Q: What does r2SCAN+rVV10 give for the non-polar Pbcn phase of Hf0.5Zr0.5O2 with 6.25% of the cations replaced by Y and 6.25% by Ta (Hf14Zr14Y2Ta2O64 SQS supercell, one configuration, matched to the polar phase's (001) plane at 0% biaxial strain, own lowest-energy orientation)?
A: The effective number of nearest neighbors of Ta is 5.7, the mean Ta bond length is 1.993 Å, the effective number of nearest neighbors of O is 2.8 and the mean O bond length is 2.094 Å.

Task: estimate the r2SCAN+rVV10 result for antipolar orthorhombic (Pbca) Hf0.5Zr0.5O2 co-doped with 3.12 cat.% Ca and 6.25 cat.% Ta (zero external stress, random alloy modelled by one Zr15Hf14Ta2CaO64 SQS).
Answer: effective number of nearest neighbors of Ta 6.7, mean Ta bond length 2.049 Å, effective number of nearest neighbors of Hf 6.8, mean Hf bond length 2.134 Å, effective number of nearest neighbors of Zr 6.8 and mean Zr bond length 2.147 Å